First-principles data

Al4Se3STe2 [Cm] / B1WC / volume 27.0 Å3/atom
Sn₃SeTe₂ [No. 164] / r2SCAN / calculated E_gap (HOMO-LUMO) 0.000 eV
Li₄Mg₄BiAs₃ [No. 215] / PBEsol / volume 20.9 Å3/atom
Zr3CoSi2 [Pnma] / r2SCAN / density of states within about 0.4 eV of the Fermi energy 0.648 states/eV per atom
CdZnSeTe [No. 24], neutral zinc-on-cadmium antisite (Zn_Cd) (site 2 of 2), 32-atom cell, μi = μi(pure element) / r2SCAN / formation enthalpy -0.03 eV
InGa₂AlP₄ [No. 156] / r2SCAN / calculated band gap 1.43 eV
TiMo₃Te₈ [No. 25], bismuth replacing tellurium (Bi_Te) (site 3 of 4), on 1 of 16 sublattice sites / r²SCAN+rVV10 / substitution energy 1.30 eV
AgCu₂O₄ [No. 15] / N12 / density of states within about 0.4 eV of the Fermi energy 0.427 states/eV per atom
Ti₆AlAs₂ [No. 189] / r2SCAN / density of states within about 0.4 eV of the Fermi energy 0.539 states/eV per atom
Mg3Rh2NiIn3 [P-62m], neutral In-on-Mg antisite, 27-atom cell, from the pure elements / MACE-MPA-0 (machine-learned potential) / formation enthalpy 0.25 eV
Pb₂TiNbO₆ [No. 225], aluminum replacing lead (Al_Pb), on 1 of 8 sublattice sites / PBEsol / substitution energy 0.69 eV
CaInF6 [Fm-3m] / HSE06 / density of states within about 0.2 eV of the Fermi energy 1.342 states/eV per atom
TiS₂I₂ [No. 12], 2D form, N = 3 layers / r²SCAN+SOC / calculated lowest direct band-gap energy E_dir 0.892 eV
lead selenide (PbSe) [No. 164], neutral lead vacancy (V_Pb), 36-atom simulation cell / r2SCAN / average outward displacement of the defect's nearest neighbors 0.122 Å / maximum host-atom displacement 0.360 Å
Nb₃Au [No. 223], tungsten replacing niobium (W_Nb), on 1 of 24 sublattice sites / r²SCAN+D3(BJ)-ATM / density of states within about 0.4 eV of the Fermi energy 1.127 states/eV per atom
AlSiP₃(001) slab [No. 62], d_slab = 9.1 Å / r²SCAN+D3(BJ) / ionization potential 5.36 eV
Ga₅P₃As₂(010) slab [No. 44], d_slab = 9.8 Å / rSCAN (remark: doubtful: it includes the strain energy of another functional's geometry) / specific surface energy 0.73 J/m2
Pt₃B₂(101̄0) slab [No. 167], d_slab = 5.1 Å / PBEsol / work function 4.98 eV
Hf₂ZrPd₄Si₄ [No. 12], neutral hafnium-on-palladium antisite (Hf_Pd), 33-atom cell, μi = μi(pure element) / OFR2 (remark: doubtful: it includes the strain energy of another functional's geometry) / formation enthalpy 2.06 eV
Mg₆STeSe₄ [No. 12] / HSE06 / Hill-averaged shear modulus GH 43.67 GPa / E_VRH 107.1 GPa / energy relative to the composition-weighted average of Mg₆SSe₅ and Mg₆STe₅ in their C2/m forms 16.70 meV per atom / ν (Hill average) 0.226 / aggregate compressional wave velocity VP 5.459 km/s / polycrystalline transverse sound velocity 3.248 km/s
Rb₂AgRhCl₆(110) slab [No. 225], d_slab = 14.0 Å / r2SCAN / ionization potential 6.23 eV
Hf3NbAl2C2 [P3m1], (11-20) surface, 8.0 Å film / HSE06 / density of states within about 0.2 eV of the Fermi energy 0.397 states/eV per atom
UGe₃(111) slab [No. 221], d_slab = 9.6 Å / r²SCAN+SOC / density of states within about 0.2 eV of the Fermi energy 1.504 states/eV per atom
Cu2PtC6N8H6 [P-3m1], Ag substituting for Cu, 1 in 6 / r²SCAN+D3(BJ) / lattice constant a 7.736 Å / c-axis length 5.882 Å / mean distance between the dopant and its 4 nearest neighbours 2.231 Å / lattice volume change on a per-atom basis 2.963 %